First-principles data

Formula & Space group & Case & Method & Remark & Result \\
\hline
SnP & I4mm & - & LAK & not checked against measurements & product of bulk resistivity and electron mean free path for current along a, with constant mean free path 8.99 ×10⁻¹⁶ Ω m²; resistivity–mean free path product for transport along c, constant-λ approximation 80.4 ×10⁻¹⁶ Ω m²; direction-averaged ρ₀λ product (constant mean free path approximation) 12.8 ×10⁻¹⁶ Ω m² \\
La$_5$Ni$_2$Al$_3$ & Cmcm & relaxed using the r2SCAN functional, b the shortest axis and a the longest & DFT (PBEsol) & - & product of bulk resistivity and electron mean free path for current along a, with constant mean free path 28.9 ×10⁻¹⁶ Ω m²; (ρ₀λ)_b, constant mean free path 32.6 ×10⁻¹⁶ Ω m²; resistivity–mean free path product for transport along c, constant-λ approximation 24.1 ×10⁻¹⁶ Ω m²; constant-mean-free-path ρλ (harmonic mean over the three principal axes) 28.1 ×10⁻¹⁶ Ω m² \\